1. Pt₄Zn₃Sn₃ in P2/m: DFT-LDA density of states within about 0.2 eV of the Fermi energy 0.287 states/eV per atom
2. Ti₄MoCN₄ in Imm2, +2.25% uniaxial strain along [010], other dimensions held: DFT (PBE) density of states within about 0.2 eV of the Fermi energy 0.491 states/eV per atom, E_strain 8.818 meV/atom, uniaxial stress (tension positive) 11.77 GPa